Calculated properties

Formula, Space group, Theory, ΔEf [eV per atom]
Ba3Zn11, "Immm, No. 71", r2SCAN, -0.2
RbMg4AsP2, "P4/mmm, No. 123", r2SCAN+rVV10, -0.8
Zn3I2Cl4, "P-4m2, No. 115", r2SCAN+rVV10, -1.1
Ni2Pt, Immm, r2SCAN, -0.1
Sn4SeS5, "C2/m, No. 12", r2SCAN+rVV10, -0.4
Ba2Cu3CmO6, "P4/mmm, No. 123", r2SCAN+U, -2.1
SbClF8, "P-1, No. 2", r2SCAN+rVV10, -1.8
ZrRuPt2, "P4/mmm, No. 123", r2SCAN, -0.8
Mn(N2H4)(SO4), "Pccn, No. 56", r2SCAN, -1.0
UHSe, "P-6m2, No. 187", r2SCAN, -1.2
ZrTi4, "I4/m, No. 87", r2SCAN, 0.1
SrMg2ZnSi, "I4mm, No. 107", r2SCAN, -0.3
Na2SeS3, "P21/c, No. 14", r2SCAN, -0.7
NaAc2MnO6, "P21/c, No. 14", r2SCAN+U, -2.8
Li2CdSiO4, Pnma, r2SCAN, -2.4
KAgTcCl6, "P-31c, No. 163", r2SCAN+rVV10, -1.3
YMg3Pd12, "P4/mmm, No. 123", r2SCAN, -0.6
MgRh2Si, "Fm-3m, No. 225", r2SCAN, -0.8
KNp(SO4)2, P-1, r2SCAN, -2.2
Sr2Ca2Mg, I4/mmm, r2SCAN, 0.0
BaAgInBi2, "I-4m2, No. 119", r2SCAN+rVV10, -0.5
Sr2TeS, "R-3m, No. 166", r2SCAN+rVV10, -2.2
Zr3Ir2In3, "P-62m, No. 189", r2SCAN, -0.7
MoPd2Ge3, "Pmc21, No. 26", r2SCAN, -0.3
MgFeSnO4, Imma, r2SCAN+U, -2.1
Na2CaFeCl6, P1, r2SCAN+U, -2.0
K2Ba2O3, "C2/m, No. 12", r2SCAN+rVV10, -2.1
Sr2Mg4Zn3Al, "P-4m2, No. 115", r2SCAN, -0.1
La4Y3ScTe8, R-3m, r2SCAN+rVV10, -1.7
MgPt3B, "C2, No. 5", r2SCAN, -0.6
Rb2Ni2US4, C2/m, r2SCAN, -1.3
C9H14Cl3HgN, "Ama2, No. 40", r2SCAN+rVV10, -0.2